First-principles data

DFT (PBE) gives a neutral Hf vacancy (site 3 of 4) in MgHf2Zr [Pmm2] (24-atom cell, from the pure elements) (remark: doubtful: it includes the strain energy of another functional's geometry) an energy of formation of 2.19 eV.

PET-OMat-S (machine-learned potential) gives TaNbP2 [Cm] an average volume per atom of 16.0 Å³/atom.

vdW-DF gives the (110) surface of AlScGaN3 [I4mm] (8.6 Å film) (remark: doubtful: it includes the strain energy of another functional's geometry) a γ_surf of 0.89 J/m^2.

DFT (PBE) predicts that SnGeSi4 [P-1] (remark: doubtful: it includes the strain energy of another functional's geometry) has a heat of formation of 0.07 eV/atom.